Computed values

Formula, System, Theory, Remark, Result
a-SiO₂ with 4.1 surface OH sites per nm², "band of the N-C stretch of CH2 bonded to C and N (mixed with the N-C stretch of CH3 bonded to N; one mode per cell) at the reacting site before the step O-H* + (O)2Hf(NEtMe)2* → (O)3Hf(NEtMe)* + HNEtMe (earlier: Hf(NEtMe)4 binds at O-H and loses NEtMe as HNEtMe, then the grafted group loses NEtMe as HNEtMe to another O-H), simulation cell of 1.5 nm²", rev-vdW-DF2, "one small patch, and a learned potential made the glass", bond length averaged over the stretching bonds 1.470 Å
β-phase Si₃N₄ (0001) surface with areal densities of 6.0 NH₂/nm² and 6.0 NH/nm², "band of the symmetric C-H stretch of CH3 bonded to N (mixed with the C-H stretch of CH3 bonded to N; 2 modes per cell) at the reacting site after the step N-H* + Mo(NtBu)2(NMe2)2 → N-Mo(NtBu)2(NMe2)* + HNMe2, simulation cell of 1.5 nm²", r2SCAN+rVV10, the product may have lower forms, bond length averaged over the stretching bonds 1.102 Å; bond-parallel Cartesian force constant k∥ between the two bonded atoms 27.3 eV/Å²; relative contribution of the named vibration to the band 78 %
Cl-covered Si(001)-2×1, "band of the symmetric Si-Cl stretch of Cl bonded to Si (mixed with the Si-Si stretch of Si bonded to three Cl and Si; motion of the slab's own bonds; one mode per cell) at the reacting site after the step SiCl2(g) + Cl* → SiCl3* (at a surface Si atom), 2.4 nm² cell", r2SCAN+rVV10, the product may have lower forms, bond length averaged over the stretching bonds 2.035 Å; bond-parallel Cartesian force constant k∥ between the two bonded atoms 15.3 eV/Å²
a-InGaZnO₄ with 6.9 surface OH sites per nm², "band of the Al-Cl stretch of Cl bonded to Al (one mode per cell) at the reacting site after the step O-AlCl2* + H2O → O-AlCl(OH)* + HCl (earlier: AlCl3 monomer binds at O-H and loses Cl as HCl), simulation cell of 1.2 nm²", r2SCAN+rVV10, "one small patch, and a learned potential made the glass; the product may have lower forms", bond length averaged over the stretching bonds 2.109 Å
(1̄11)-oriented monoclinic HfO₂ with a bare surface, "band of the antisymmetric C-H stretch of CH3 bonded to N (the highest in wavenumber of 3 such; 2 modes per cell) at the reacting site after the step SiMe2(NMe2)2 → SiMe2(NMe2)* + NMe2*, simulation cell of 1.3 nm²", rev-vdW-DF2, the product may have lower forms, bond length averaged over the stretching bonds 1.098 Å